HSE06 + one-dimensional multiphonon theory run on baddeleyite-type HfO₂, Fᵢ, total magnetization (μB): 1 for q = 0, 0 for q = -1, metastable minimum for q = 0 (remark: the host also self-traps holes; from an extrapolated curve; near or past the s-wave limit, so it only shows fast capture; such values missed their lab check badly, and real capture can be far faster) finished: direct non-radiative multiphonon capture cross-section for holes at 300 K, defect initially in charge state -1 = 1.7e-13 cm², direct non-radiative multiphonon capture cross-section for holes at 150 K, defect initially in charge state -1 = 3.8e-13 cm², direct non-radiative multiphonon capture cross-section for holes at 450 K, defect initially in charge state -1 = 9.9e-14 cm², hole capture coefficient Cp at 300 K by direct multiphonon capture, initial charge state -1 = 1.1e-06 cm³/s, Ea(σp) near 300 K, q = -1 before capture = -0.03 eV